First-principles data

| formula | symmetry | system | experimental value | method | result |
|---|---|---|---|---|---|
| C15 ZrMn2 | Fd-3m | - | - | DFT (PBEsol) | mean density of states in a window of roughly ±0.2 eV centred on EF 1.093 states/eV per atom; spin polarization P close to the Fermi level 35.07 %; maximum local spin moment 0.760 μB |
| PbFe₂HfO₆ | R32 | - | - | DFT (PBEsol) | mean density of states in a window of roughly ±0.2 eV centred on EF 0.454 states/eV per atom; spin polarization P close to the Fermi level -78.12 %; maximum local spin moment 2.611 μB |
| fluorite-type Al₂Cu | - | - | - | r2SCAN+SOC | mean density of states in a window of roughly ±0.2 eV centred on EF 0.263 states/eV per atom; average vF 11.94 10⁵ m/s |
| ZrPdSi₂ | Pmc2₁ | - | - | DFT (PBE) | mean density of states in a window of roughly ±0.2 eV centred on EF 0.523 states/eV per atom |
| PdAuSn₈ | C222 | - | - | DFT-LDA | mean density of states in a window of roughly ±0.2 eV centred on EF 0.446 states/eV per atom |
| TiSi₂TaC₄ | P3m1 | - | - | BLYP | mean density of states in a window of roughly ±0.2 eV centred on EF 0.297 states/eV per atom |
| Pt₂P | Fm3̄m | - | - | DFT (PBEsol) | mean density of states in a window of roughly ±0.2 eV centred on EF 0.941 states/eV per atom; average vF 3.760 10⁵ m/s |
| ordered SrCuSi₀.₅Ge₀.₅ | Pmm2 | +2% isotropic strain within the (001) plane | - | r2SCAN meta-GGA | mean density of states in a window of roughly ±0.2 eV centred on EF 0.473 states/eV per atom |
| MnFe₂Co₂ | Fmmm | -3% isotropic strain within the (001) plane | - | DFT (PBE) | mean density of states in a window of roughly ±0.2 eV centred on EF 1.322 states/eV per atom; spin polarization P close to the Fermi level -16.52 %; maximum local spin moment 2.235 μB; average of the two in-plane principal stresses (tension taken as positive) -13.97 GPa |
| B2 ScRu | Pm-3m | - | melting point = 2210 °C (CsCl type) | DFT (PBEsol) | mean density of states in a window of roughly ±0.2 eV centred on EF 0.902 states/eV per atom; average vF 5.299 10⁵ m/s; melting temperature 1865 K |
| Cu6Ir3Pt | P-6m2 | at 8 GPa | - | DFT-LDA | mean density of states in a window of roughly ±0.2 eV centred on EF 0.855 states/eV per atom |
| TiTaTe₄ | P3̄m1 | - | - | LDA (VWN) | mean density of states in a window of roughly ±0.2 eV centred on EF 0.626 states/eV per atom |
| MoReSe4 | P-6m2 | at 3 GPa | - | optB88-vdW | mean density of states in a window of roughly ±0.2 eV centred on EF 0.638 states/eV per atom |
| CdGe₂SiTe₅ | P3m1 | -2.4% biaxial strain parallel to (0001), zero out-of-plane strain | - | rev-vdW-DF2 | mean density of states in a window of roughly ±0.2 eV centred on EF 0.555 states/eV per atom; average of the two in-plane principal stresses (tension taken as positive) -2.830 GPa |
| Ni₂GaAl₂ | P3m1 | under +3% shear between [112̄0] and [0001] | - | DFT (PBE) | mean density of states in a window of roughly ±0.2 eV centred on EF 0.267 states/eV per atom; energy relative to the unstrained structure 2.743 meV per atom; tangential stress 2.197 GPa |
| AuInSn | F4̄3m | constrained to the PtInSn lattice | - | r2SCAN meta-GGA | mean density of states in a window of roughly ±0.2 eV centred on EF 0.265 states/eV per atom; average vF 12.12 10⁵ m/s |